Calculated properties

Calculations on Si at the Σ19 (116)[1-10] symmetric tilt grain boundary in bcc Mo (one solute atom per 0.61 nm²) with RPBE (remark: the same calculation in r2SCAN missed its lab check) yield a lowest segregation energy, referenced to a substitutional site in bulk Mo (negative values favour segregation) of -1.49 eV.